First-principles data

With PBEsol, we obtain for monoclinic hafnium oxide (space group P2$_{1}$/c, No. 14) (+2.4% biaxial strain parallel to (001), zero out-of-plane strain) (remark: doubtful) a hole effective mass (harmonic mean over directions) of 2.318 m_e. With PBEsol, we obtain for trigonal ordered Sc$_{0.5}$In$_{0.5}$N (space group P3m1, No. 156) (remark: doubtful) a hole effective mass (harmonic mean over directions) of 0.518 m_e. Calculations on orthorhombic Ti$_{2}$N$_{2}$ClBr (space group Pmm2, No. 25) with PBE+D3(BJ) (remark: doubtful) yield a hole effective mass (harmonic mean over directions) of 0.293 m_e. Calculations on tetragonal CaMgTi$_{2}$O$_{6}$ (space group I-42m, No. 121) with PBEsol yield a hole effective mass (harmonic mean over directions) of 0.888 m_e. With r2SCAN, we obtain for rhombohedral Lu$_{2}$GaAlO$_{6}$ (space group R3, No. 146) a hole effective mass (harmonic mean over directions) of 1.813 m_e. With PBE, we obtain for orthorhombic CdBiS$_{2}$Cl (space group Pnma, No. 62) (-3% biaxial strain parallel to (100), zero out-of-plane strain) a hole effective mass (harmonic mean over directions) of 4.787 m_e, a strain energy E$_{s}$ of 13.99 meV per atom and a mean biaxial stress (tension positive) of -3.329 GPa. With PBEsol, we obtain for monoclinic CdSnSi$_{2}$O$_{7}$ (space group C2, No. 5) (under biaxial strain of -0.75% in the (001) plane) a hole effective mass (harmonic mean over directions) of 1.984 m_e. Calculations on rhombohedral LuAl$_{3}$O$_{6}$ (space group R3, No. 146) with PBEsol yield a hole effective mass (harmonic mean over directions) of 2.373 m_e, a Voigt–Reuss–Hill shear modulus of 107.8 GPa, an isotropic Young's modulus in the Voigt–Reuss–Hill (VRH) scheme of 274.5 GPa, an elastic tensor component C$_{11}$ of 388.2 GPa and an elastic tensor component C$_{12}$ of 167.6 GPa. Calculations on monoclinic MgCdZn$_{2}$Si$_{2}$O$_{8}$ (space group C2, No. 5) (-1.5% biaxial strain parallel to (010), zero out-of-plane strain) with r2SCAN (remark: doubtful) yield a hole effective mass (harmonic mean over directions) of 2.615 m_e. Calculations on tetragonal BaPbTi$_{2}$O$_{6}$ (space group P4/mmm, No. 123) with TASK (remark: doubtful) yield a hole effective mass (harmonic mean over directions) of 1.472 m_e. Calculations on ZrSi3O8 (space group Fmm2) with GLLB-SC (remark: doubtful) yield a hole effective mass (harmonic mean over directions) of 2.602 m_e. With PBE+D3(BJ), we obtain for orthorhombic SnO (tin monoxide) (space group Pmn2$_{1}$, No. 31) (under uniaxial strain of +1% in the [001] direction) a hole effective mass (harmonic mean over directions) of 0.884 m_e. With LAK, we obtain for tetragonal ScYN$_{2}$ (space group P4/mmm, No. 123) a hole effective mass (harmonic mean over directions) of 0.379 m_e. With PBE, we obtain for corundum-type gallium oxide (under biaxial strain of -0.5% in the (11-20) plane) (remark: doubtful) a hole effective mass (harmonic mean over directions) of 1.397 m_e. Calculations on CaMgAsI (space group Pmm2) with PBEsol (remark: doubtful) yield a hole effective mass (harmonic mean over directions) of 1.857 m_e. Calculations on rutile titanium dioxide (under biaxial strain of -3% in the (001) plane) with PBEsol yield a hole effective mass (harmonic mean over directions) of 1.745 m_e, a strain energy E$_{s}$ of 23.83 meV per atom and a mean biaxial stress (tension positive) of -12.17 GPa. Experimentally, unstrained TiO2 (anatase, I41/amd) has a hole mass of 0.8 m_e. With GLLB-SC, we obtain for orthorhombic GeTiO$_{4}$ (space group Pmn2$_{1}$, No. 31) (keeping the GeSiO$_{4}$ lattice) a hole effective mass (harmonic mean over directions) of 1.835 m_e. Calculations on tetragonal TaN (tantalum nitride) (space group I4$_{1}$md, No. 109) (+2% biaxial strain parallel to (001), zero out-of-plane strain) with PBEsol yield a hole effective mass (harmonic mean over directions) of 0.185 m_e, a strain energy E$_{s}$ of 23.62 meV per atom and a mean biaxial stress (tension positive) of 17.08 GPa. With PBE, we obtain for SrCdF4 (space group P4/mmm) (remark: doubtful) a hole effective mass (harmonic mean over directions) of 2.056 m_e. Calculations on hexagonal zinc selenide with MS2 yield a hole effective mass (harmonic mean over directions) of 0.315 m_e. Experiment gives ZnSe (phase not stated) a hole mass of 0.6 m_e (300 K, zincblende and wurtzite not distinguished). With r2SCAN, we obtain for thenardite (Na2SO4) (space group Fddd) (+4.5% biaxial strain in the (001) plane) (remark: doubtful) a hole effective mass (harmonic mean over directions) of 7.274 m_e. With RPBE, we obtain for tetragonal InSi$_{2}$VO$_{8}$ (space group I-4m2, No. 119) a hole effective mass (harmonic mean over directions) of 2.405 m_e. With PBE, we obtain for orthorhombic CsRbSiBrI$_{5}$ (space group Imm2, No. 44) (under biaxial strain of +0.8% in the (001) plane) (remark: doubtful) a hole effective mass (harmonic mean over directions) of 0.976 m_e. Calculations on an isolated sheet of GeS (germanium monosulfide) (keeping the GeSe lattice) with LDA (remark: doubtful) yield a hole effective mass (harmonic mean over directions) of 0.331 m_e.